Calculated properties

hybrid DFT (HSE06) run on AlAs3Ga4N2 (11-20) surface in R3m, thickness t = 5.5 Å finished: ionization energy = 5.49 eV
PET-OMat-S (machine-learned potential) run on AgTaZr in P4/nmm finished: formation enthalpy = -0.07 eV/atom
HSEsol run on GeNi6Te2 (100) surface in I4mm, thickness t = 7.4 Å (remark: doubtful: it includes the strain energy of another functional's geometry) finished: E_surf = 1.27 J m-2
PET-OMat-S (machine-learned potential) run on Al4Ge2NiSc2 (001) surface in I4/mmm, thickness t = 9.3 Å finished: E_surf = 0.89 J m-2